Computed values

Ca-doped Ga$_{17}$In$_{19}$N$_{36}$ layer with a thickness of 10 nm / HSE06 with charge correction, with the valence edge from PBE+U shifted to HSE06 / energy level above the valence-band maximum (VBM) 0.5189 eV